Simulation summary

crystal, space group, case, functional, remark, result
α-germanium(IV) nitride, -, (10-10)-plane biaxial strain: -1%, DFT-PBEsol, doubtful, hole effective mass (harmonic mean over directions) 1.324 mₑ
NiRuSi₄, R-3m, under an applied pressure of 6 GPa, DFT-r2SCAN, -, volume per atom 13.4 Å³/atom
NbTiSr₂O₆, P4/mmm, +3% biaxial (001) strain at constant perpendicular cell length, MACE-MPA-0 (machine-learned potential), without LO-TO splitting, highest Γ-point phonon frequency 551 cm^-1
Hg2STe, P-4m2, +1% biaxial strain in the (001) plane, DFT-PBE, -, "strain energy Es 0.725 meV per atom; average in-plane normal stress (+ tensile, − compressive) 0.378 GPa"
cubic chromium mononitride, -, -, revPBE, not the ground state, elastic Debye temperature θD 687.6 K
AlFeLa₂O₆, Fm-3m, -, DFT-PBE, -, total magnetic moment per atom 0.50 Bohr magnetons per atom
Hg₅CdTe₆, C2, -, DFT (LDA), -, elastic Debye temperature θD 148.4 K
FeMn₅O₈, Cm, -, DFT-r2SCAN, -, max. atomic spin moment ms 4.440 μ_B